DFT results

compound, case, method, remark, energy to split into adsorbed clusters of 4 and 2 atoms [eV]
Ir_n (n = 6) on an α-cristobalite SiO2(101) slab carrying 4.9 surface NH2 groups/nm², "lowest-energy structure found, unreacted with the surface", rev-vdW-DF2, "the same calculation in r2SCAN+rVV10 missed its lab check; may include a change of the surface itself; includes a change of depth between the clusters; rests on an intact structure that is metastable against reacting with the surface; the program warned about an electronic state; the surface is metastable, as it has a lower form", 3.62